{"compound": "IrPt2Al2", "space_group": "P-3m1", "system": "at 5 GPa", "method": "HSE06", "remark": "without LO-TO splitting", "maximum zone-center phonon frequency (no LO-TO splitting) [cm-1]": 376}
{"compound": "HgZn3S3Te", "space_group": "R3m", "method": "PET-MAD-S 1.6+D3(BJ) (machine-learned potential)", "remark": "without LO-TO splitting", "maximum zone-center phonon frequency (no LO-TO splitting) [cm-1]": 327}
{"compound": "InAlPAs", "space_group": "R3m", "method": "AM05", "computed E_gap [eV]": 1.15}
{"compound": "VCrW", "space_group": "Fmm2", "method": "LAK", "density of states N(E) averaged over approximately EF ± 0.4 eV [states/eV per atom]": 0.589}
{"compound": "Ta2AlC MAX phase", "space_group": "P63/mmc", "method": "r2SCAN", "average volume per atom [Å3/atom]": 14.3}
{"compound": "MgZn2S3", "space_group": "P3m1", "method": "PBEsol", "computed minimum direct band gap [eV]": 2.280}
{"compound": "HgPbS2", "space_group": "P-4m2", "system": "at 0.5 GPa", "method": "PET-OMAD-S (machine-learned potential)", "remark": "without LO-TO splitting", "maximum zone-center phonon frequency (no LO-TO splitting) [cm-1]": 250}
{"compound": "SnTiO3", "space_group": "P21/m", "method": "r2SCAN+rVV10", "average volume per atom [Å3/atom]": 14.0}
{"compound": "Sn2Te3", "space_group": "C2/m", "method": "HSE06", "density of states N(E) averaged over approximately EF ± 0.4 eV [states/eV per atom]": 0.418}
{"compound": "Ti4W", "space_group": "I4/m", "method": "SevenNet-l3i5 (machine-learned potential)", "lowest ω_opt(Γ) (< 0 if imaginary) [cm-1]": 95.41}
{"compound": "CdZnSe2", "space_group": "R3m", "system": "+1% biaxial strain in the (0001) plane", "method": "PBEsol", "energy relative to the unstrained structure [meV atom⁻¹]": 1.250, "mean in-plane normal stress in the tension-positive convention [GPa]": 0.953}
{"compound": "Ir2Ni", "space_group": "P-3m1", "system": "+2% uniaxial strain along [11-20]", "method": "MACE-MPA-0 (machine-learned potential)", "average volume per atom [Å3/atom]": 13.6}
{"compound": "Ag2Cu2TiS4", "space_group": "I-42m", "method": "r2SCAN+SOC", "hole effective mass (harmonic mean over directions) [m_e]": 1.062}
{"compound": "LaScCN2O2", "space_group": "P3m1", "method": "HSE06", "average volume per atom [Å3/atom]": 14.1}
{"compound": "TiV2Mo9", "space_group": "Immm", "method": "PBEsol+SOC", "density of states N(E) averaged over approximately EF ± 0.4 eV [states/eV per atom]": 0.614}
{"compound": "BaPd2Al3", "space_group": "P6/mmm", "method": "LDA", "density of states N(E) averaged over approximately EF ± 0.2 eV [states/eV per atom]": 0.704}
{"compound": "CdZnHg2STe3", "space_group": "Amm2", "method": "r2SCAN", "remark": "doubtful: the gap is so narrow that the bands may be inverted", "electron effective mass [m_e]": 0.04}
{"compound": "Cu2AlGaO4", "space_group": "P-6m2", "system": "2 + 2 superlattice", "method": "r2SCAN", "heat of formation [eV/atom]": -1.93}
{"compound": "CsRb4I5", "space_group": "Immm", "method": "HSE12s", "average volume per atom [Å3/atom]": 52.9}
{"compound": "TiGeO4", "space_group": "I-4m2", "system": "+2% biaxial strain in the (001) plane", "method": "M06", "computed E_gap [eV]": 4.46}
{"compound": "RbLiZnS2", "space_group": "C2/c", "system": "+1.5% biaxial strain in the (100) plane", "method": "r2SCAN", "unit cell dimension a [Å]": 7.481, "cell parameter along the b axis [Å]": 11.34, "c-axis lattice parameter [Å]": 6.422, "mass density [g/cm³]": 3.254, "avg. NN distance rNN [Å]": 2.597, "shortest Zn–neighbor distance in the first coordination shell [Å]": 2.367}
{"compound": "CdZn3TeSSe2", "space_group": "Amm2", "method": "SevenNet-0 (machine-learned potential)", "remark": "without LO-TO splitting", "maximum zone-center phonon frequency (no LO-TO splitting) [cm-1]": 223}
{"compound": "ScSb3Se4Te2", "space_group": "Pm", "method": "MACE-MPA-0+D3(BJ) (machine-learned potential)", "heat of formation [eV/atom]": -0.54}
{"compound": "TiSi2C3", "space_group": "P3m1", "method": "r2SCAN", "remark": "doubtful", "electron effective mass [m_e]": 0.79}